Calculated properties

Crystal & Symmetry & Functional & Remark & Result & experimental value \\
\hline
Sc₃InAlGaN₆ & Cm & DFT (r2SCAN) & - & shear modulus (VRH average) 130.9 GPa; isotropic Young's modulus in the Voigt–Reuss–Hill (VRH) scheme 326.3 GPa; ω_max(Γ) of the simulation cell 699.6 cm-1; energy relative to the composition-weighted average of Sc₃InAl₂N₆ and Sc₃InGa₂N₆ in their Cm forms 1.656 meV atom⁻¹; polycrystalline Poisson's ratio ν (Hill average) 0.247; longitudinal sound velocity vl (polycrystalline) 8.387 km/s & - \\
ordered Zn₀.₅Cd₀.₅Te₀.₂₅Se₀.₅S₀.₂₅ & P2 & PET-OMAD-S (machine-learned potential) & - & shear modulus (VRH average) 19.84 GPa; isotropic Young's modulus in the Voigt–Reuss–Hill (VRH) scheme 53.14 GPa; ω_max(Γ) of the simulation cell 263.0 cm-1; energy relative to the composition-weighted average of Zn₄TeSe₂S and Cd₄TeSe₂S in their P4̄2m forms 11.36 meV atom⁻¹; polycrystalline Poisson's ratio ν (Hill average) 0.339; longitudinal sound velocity vl (polycrystalline) 3.866 km/s & - \\
Ge₁₃Si & R3m & DFT-PBEsol & - & shear modulus (VRH average) 47.88 GPa; isotropic Young's modulus in the Voigt–Reuss–Hill (VRH) scheme 116.6 GPa; elastic modulus C11 137.8 GPa; elastic modulus C12 37.10 GPa; elastic modulus C13 30.86 GPa & - \\
Li₄Ag₂PbBi & R3m & PET-OMAD-S (machine-learned potential) & - & shear modulus (VRH average) 15.05 GPa; isotropic Young's modulus in the Voigt–Reuss–Hill (VRH) scheme 40.49 GPa; elastic modulus C11 81.06 GPa; elastic modulus C12 30.45 GPa; elastic modulus C13 19.17 GPa; elastic modulus C33 92.09 GPa & - \\
ordered Na₀.₅K₀.₅H & P4/mmm & DFT-PBE & - & shear modulus (VRH average) 13.24 GPa; isotropic Young's modulus in the Voigt–Reuss–Hill (VRH) scheme 31.61 GPa; elastic modulus C11 34.36 GPa; elastic modulus C12 7.91 GPa; elastic modulus C13 8.92 GPa; elastic modulus C33 34.75 GPa & - \\
RhCo & P6̄m2 & SevenNet-l3i5 (machine-learned potential) & - & shear modulus (VRH average) 73.86 GPa; isotropic Young's modulus in the Voigt–Reuss–Hill (VRH) scheme 195.5 GPa; elastic modulus C11 269.1 GPa; elastic modulus C12 136.1 GPa; elastic modulus C13 123.3 GPa; elastic modulus C33 366.5 GPa & - \\
HfZrAl & Ima2 & MACE-MPA-0 (machine-learned potential) & - & shear modulus (VRH average) 32.71 GPa; isotropic Young's modulus in the Voigt–Reuss–Hill (VRH) scheme 89.02 GPa & - \\
gallium(III) arsenide & - & PET-OMat-S (machine-learned potential) & - & shear modulus (VRH average) 38.19 GPa; isotropic Young's modulus in the Voigt–Reuss–Hill (VRH) scheme 94.24 GPa; elastic modulus C11 95.04 GPa; elastic modulus C12 41.01 GPa; elastic modulus C44 48.15 GPa; polycrystalline Poisson's ratio ν (Hill average) 0.234 & shear modulus 48.7 GPa, Young's modulus 118 GPa, C11 119 GPa (cubic, 298 K), C12 53.8 GPa (zincblende, 300 K, recommended value), C44 58.9 GPa (single crystal), Poisson's ratio 0.23 \\
Cd₃Zn₃Se₃TeS₂ & Cm & PET-OMat-S (machine-learned potential) & - & shear modulus (VRH average) 20.32 GPa; isotropic Young's modulus in the Voigt–Reuss–Hill (VRH) scheme 53.57 GPa; ω_max(Γ) of the simulation cell 252.0 cm-1; energy relative to the composition-weighted average of CdZnSeTe and CdZnSeS in their R3m forms -1.086 meV atom⁻¹ & - \\
Sn5SiGe6 & P31m & PET-OMat-S (machine-learned potential) & - & shear modulus (VRH average) 33.08 GPa; isotropic Young's modulus in the Voigt–Reuss–Hill (VRH) scheme 81.13 GPa; ω_max(Γ) of the simulation cell 344.0 cm-1; energy relative to the composition-weighted average of SiGe and SnGe in their P63mc forms 10.61 meV atom⁻¹ & - \\
ordered Sn₀.₂₅Ge₀.₁₂₅Si₀.₆₂₅ & Pm & MACE-MPA-0 (machine-learned potential) & - & shear modulus (VRH average) 31.25 GPa; isotropic Young's modulus in the Voigt–Reuss–Hill (VRH) scheme 82.13 GPa; ω_max(Γ) of the simulation cell 412.9 cm-1; energy relative to the composition-weighted average of Sn₃Si₅ and Ge₃Si₅ in their Pm forms 4.995 meV atom⁻¹ & - \\
ordered In₀.₅Al₀.₂₅Ga₀.₂₅P₀.₅As₀.₅ & Pm & DFT-PBEsol & - & shear modulus (VRH average) 34.56 GPa; isotropic Young's modulus in the Voigt–Reuss–Hill (VRH) scheme 88.67 GPa; energy relative to the composition-weighted average of InGaPAs and InAlPAs in their Pmn21 forms 0.750 meV atom⁻¹ & - \\
TiNbRu₂ & P4/mmm & MACE-MPA-0 (machine-learned potential) & - & shear modulus (VRH average) 72.51 GPa; isotropic Young's modulus in the Voigt–Reuss–Hill (VRH) scheme 196.1 GPa; elastic modulus C11 363.6 GPa; elastic modulus C12 119.2 GPa; elastic modulus C13 175.3 GPa; elastic modulus C33 326.4 GPa & - \\
In₅GaP₃As₃ & P31m & DFT-PBE & doubtful & shear modulus (VRH average) 26.43 GPa; isotropic Young's modulus in the Voigt–Reuss–Hill (VRH) scheme 68.35 GPa; polycrystalline Poisson's ratio ν (Hill average) 0.293; Vickers hardness (empirical model) 3.991 GPa; longitudinal sound velocity vl (polycrystalline) 4.276 km/s; vt (polycrystal) 2.314 km/s & - \\
YSc₅N₆ & P2/m & PET-MAD-S 1.6+D3(BJ) (machine-learned potential) & - & shear modulus (VRH average) 161.0 GPa; isotropic Young's modulus in the Voigt–Reuss–Hill (VRH) scheme 376.4 GPa; polycrystalline Poisson's ratio ν (Hill average) 0.169; longitudinal sound velocity vl (polycrystalline) 9.263 km/s; vt (polycrystal) 5.846 km/s; Debye temperature ΘD from the average sound velocity 844.0 K & - \\
Si3Ge5 & P-43m & DFT (r2SCAN) & - & shear modulus (VRH average) 61.64 GPa; isotropic Young's modulus in the Voigt–Reuss–Hill (VRH) scheme 148.2 GPa; ΔE_mix vs. Fd3̄m Si and Fd3̄m Ge 18.34 meV atom⁻¹; polycrystalline Poisson's ratio ν (Hill average) 0.203; Vickers hardness (empirical model) 9.308 GPa; longitudinal sound velocity vl (polycrystalline) 6.222 km/s & - \\